| Compound | Symmetry | Theory | Offset of the lowest direct bandgap above the fundamental bandgap in one-shot GW before excitonic corrections [eV] |
|---|---|---|---|
| ScGaAl2O6 | Cm, no. 8 | G₀W₀@r²SCAN | 0.11 |